Computed values

Calculations on the substitutional-interstitial Ni-N pair (Ni on the Cu site) in Cu (Fm3̄m) (3.14 Å pair in a 108-site cell, 3 host atoms common to both first shells, N–Cu coordination number 6) with r2SCAN meta-GGA yield a minimum N-Cu distance of 1.91 Å.